Simulation summary

## the gas-phase silylation WOCl4 + Si2H6 → WO(SiH3)Cl3 + SiH3Cl
PW6B95-D3(BJ)//ωB97X-D3(BJ) results
remark: not checked against measurements
298 K reaction enthalpy: -20.4 kJ mol⁻¹

## Ta_5 cluster on the bare buckled-dimer Si(100) surface in its p(2×2) cell
r2SCAN+rVV10 results
remark: this method missed its lab check; reactions weren't searched for, so a lower one may exist
relative energy of the surface-bond-cleaving geometry versus the lowest-lying intact geometry: -1.32 eV